Within DD-PBE0 on HSE06 geometries, the vacancy-Zn pair (V_In–Zn_In) in bixbyite In2O3 (Ia-3) (charge -1, spin 1/2, on the In site with 6 O at a mean 2.18 Å and the In site with 6 O at a mean 2.19 Å, about C1 symmetry, nucleus: In with 5 O at 2.09 to 2.20 Å, 3.36 Å from the atom with the most spin) is found to have an indium-115 quadrupole coupling constant eQV_zz/h of 314 MHz and a Voronoi spin population of the atom of 0.000 electrons.